Calculated properties

ZnCdHgO3 (space group C2/m) by HSE06 => electron band mass 0.25 m_0
La2NiAgZn (001) surface (space group P21/m), 6.9 Å thick layer by r²SCAN+rVV10 => surface energy σ 0.95 J m-2
In3Ga2P5 (space group I-4m2) by sX-LDA => calculated bandgap 1.23 eV
MgYNiCu (space group F-43m), neutral Ni vacancy, 32-atom cell by r2SCAN => average nearest-neighbor outward relaxation at the defect site 0.025 angstrom, largest atomic shift in the host crystal 0.088 angstrom
MgIrZn2O6 (space group R3), neutral iridium-site vacancy (V_{Ir}), 40 atoms per supercell, pure elements as reference by rev-vdW-DF2 (remark: doubtful: it includes the strain energy of another functional's geometry) => defect formation energy 7.68 eV
HfPtNiZn (space group I-4m2), neutral Ni-on-Pt antisite, 32-atom cell by HSE06 => electronic density of states near the Fermi level (within about 0.4 eV) 0.311 states/eV per atom
Ti2FeIr (space group P4/mmm) by PBEsol => lowest optical-branch frequency at the BZ center (negative for an imaginary mode) 140.2 1/cm
Gd2Te3 (space group Pnma), (100) surface, 11.9 Å film by HSE06 => electron affinity χ 5.24 eV
Sc2TiVO6 (space group R3), neutral vanadium-site vacancy (v_{V}), cell size N_atoms = 40 by AM05 (remark: not the ground state) => calculated largest gap near EF 2.251 eV, calculated HOMO-LUMO energy gap ΔEHL 0.000 eV
Hf2TaSe6, two-dimensional crystal by LDA (remark: doubtful) => electronic density of states near the Fermi level (within about 0.4 eV) 0.397 states/eV per atom
CrIr5, (10-10) thin film, approximately 12 Å in thickness, {11-20}-oriented in the parent hexagonal frame, cobalt in place of the outermost iridium by PBEsol (remark: doubtful) => mean nearest-neighbour (NN) spacing 2.522 angstrom, thickness between the outermost atoms 10.32 angstrom, dNN between a substituted site and the rest of the film 2.447 angstrom
In3Ga3S8 (space group Imm2), neutral S vacancy (site 4 of 4), 28-atom cell by r2SCAN => average nearest-neighbor outward relaxation at the defect site -0.390 angstrom, largest atomic shift in the host crystal 0.723 angstrom